First-principles data

According to r2SCAN ΔSCF on r2SCAN+rVV10 geometries, a surface Zn atom (bonded to 4 O; 1.3 Å below the adsorbate-free surface's top heavy atom; one of 3 alike) beside intact adsorbed Si2H6 on hydroxyl-terminated wurtzite ZnO(0001) with bridging OH at a surface density of 5.6 nm⁻² (adsorption density 0.92 nm⁻²) (remark: its lab check passed, but had no case like this; the slab has an unscreened polarization field; the slab's own field lowers the top's lines by roughly 0.2 eV against the substrate's; its calibration, in a metal, may not carry over; at best metastable, as a reacted form is lower; a bond of the surface opens) has a Zn 2p3/2 core-level binding energy (CLBE, from the surface's pre-adsorption vacuum level, aligned to one measured peak) of 1024.67 eV.